Simulation summary

compound	symmetry	method	remark	calculated widest band gap in the vicinity of the Fermi level [eV]	calculated HOMO-LUMO energy gap ΔE<sub>HL</sub> [eV]
Cs<sub>2</sub>Ge<sub>3</sub>Te<sub>5</sub>	No. 12	HSE06	doubtful	0.397	0.397